| Formula | Space group | System | Theory | Distance of the chromium atom from its nominal lattice position [Å] |
|---|---|---|---|---|
| alpha-Ga2O3 | R-3c, No. 167 | chromium on the gallium site (Cr_Ga), neutral defect with 3 unpaired electrons | r²SCAN | 0.09 |